According to DFT-PBE, GeSi2O6 in C222, No. 21 (remark: doubtful) has a harmonic mean of the directional hole effective masses of 2.844 m_0.
According to DFT-PBEsol, Ti3Nb2N5 in R-3m (-1.6% biaxial strain in the (10-10) plane) has a volume per atom of 9.6 A^3/atom.
According to DFT (LDA), Tl2SbBi in P4/mmm, No. 123 (ε_[001] = -1%, uniaxial) has a near-Fermi-level density of states (DOS, window half-width ≈ 0.2 eV) of 0.486 states/eV per atom, an average band velocity magnitude at EF of 6.578 10⁵ m/s, a strain energy Es of 0.046 meV atom⁻¹ and a stress along the uniaxial loading direction (positive for tension) of -0.344 GPa.
According to hybrid DFT (HSE06), HgInGaTe4 in Aem2 (remark: doubtful: it includes the strain energy of another functional's geometry) has an energy relative to the I-4 ordering of 18.71 meV atom⁻¹.
According to DFT-PBEsol, Ti2RuFeO6 in R3, No. 146 has a computed band gap Eg of 0.57 eV.
According to DFT-PBE, Ca2Mn3Ni9As7 in P-6, No. 174 has a volume per atom of 14.2 A^3/atom.
According to GW (G0W0 from PBE), SnPtS2Se2 in Pm has a computed band gap Eg of 0.82 eV.
At the DFT (r2SCAN) level, InGa3Al2N6 in Pm, No. 6 shows a unit-cell edge length a of 5.566 Å, a unit-cell parameter b of 3.207 Å, a lattice parameter c of 7.885 Å, a volumetric mass density of 5.451 g/cm³, a mean nearest-neighbour (NN) spacing of 1.923 Å and a ∠(a, c) of the conventional cell of 90.15 deg.
At the DFT-PBEsol level, Lu3In2N5 in C2/m (remark: doubtful: it includes the strain energy of another functional's geometry) shows a formation energy from the elements of -1.29 eV per atom.
At the DFT-PBEsol level, HfSiS in P4/nmm, No. 129 ((001) biaxial strain, ε = +1%) (remark: without LO-TO splitting) shows a highest Γ-point phonon frequency of 354 cm-1.
At the DFT-PBE level, ScInN2 in R-3m, No. 166 shows a volume per atom of 12.2 A^3/atom.
At the PET-MAD-S 1.6 (machine-learned potential) level, In2Ga3AsN4 in P1 (+2.4% uniaxial strain along [001], other dimensions held) shows a strain energy Es of 6.259 meV atom⁻¹ and a stress along the uniaxial loading direction (positive for tension) of 5.555 GPa.
At the MACE-MPA-0 (machine-learned potential) level, Pt2Ni2GeSi in P-6m2, No. 187 shows a bulk modulus B0 of 191 GPa.
According to MACE-MPA-0 (machine-learned potential), Co3NiSi8 in R-3m, No. 166 (+3% (0001) biaxial strain, out-of-plane dimension fixed) has a strain energy Es of 28.82 meV atom⁻¹ and an avg. in-plane stress (+ = tension) of 10.60 GPa.
At the DFT-PBE level, silver indium tungsten oxide (AgInW2O8) in I-4, No. 82 shows a formation energy from the elements of -1.69 eV per atom.
At the DFT-PBEsol level, CdZn3S2Te2 in Cmm2, No. 35 shows a formation energy from the elements of -0.51 eV per atom.